## cubic In3NaP4Sr in P-43m, No. 215
MACE-MPA-0+D3(BJ) (machine-learned potential) results
volume per atom: 27 Å3/atom

## trigonal AlGa3N4 in P3m1, No. 156
r²SCAN+rVV10 results
directionally averaged hole effective mass (harmonic mean): 0.566 m_0

## hexagonal CHfWZr in P-6m2, No. 187, ε_[0001] = -2%, uniaxial
PBEsol results
density of states within about 0.2 eV of the Fermi energy: 0.863 states/eV per atom
elastic strain energy: 4.892 meV atom⁻¹
uniaxial stress (tension positive): -4.788 GPa

## FeCoPt2 in Fm-3m
EAM (force field) results
remark: not the ground state; without LO-TO splitting
highest optical phonon frequency at Γ: 232 1/cm

## 4H-silver in P63/mmc, No. 194, applied [1-100]–[0001] shear of +4.5%
PBE results
average nearest-neighbour interatomic distance: 2.898 Å
minimum first-shell distance around Ag: 2.893 Å
d_max from Ag to its first coordination shell: 3.020 Å

## orthorhombic BaO6SrZr2 in Pmm2, No. 25
revTPSS results
remark: doubtful: it includes the strain energy of another functional's geometry
formation energy per atom: -3.3 eV/atom

## monoclinic InMg10Tl in C2, No. 5
PET-MAD-S 1.6 (machine-learned potential) results
lowest zone-centre optic mode frequency (negative when imaginary): 50.83 1/cm

## rhombohedral Bi2Ge2Te5 in R3m, No. 160, under biaxial strain of +2.25% in the (0001) plane
rev-vdW-DF2 results
volume per atom: 33 Å3/atom

## orthorhombic ClGa2P in Pmn21, No. 31
rev-vdW-DF2 results
formation energy per atom: -0.4 eV/atom

## Pb4SSe3 in Pmm2
LDA results
calculated direct gap E_g,dir: 0.658 eV

## trigonal CTaTi in P-3m1, No. 164
r2SCAN results
density of states within about 0.2 eV of the Fermi energy: 0.763 states/eV per atom

## HfZrS4, sheet
PBE results
electron affinity (EA): 5.2 eV